H6Na2Pd (Fm-3m) by DFT (PBEsol) → computed min. direct gap 3.549 eV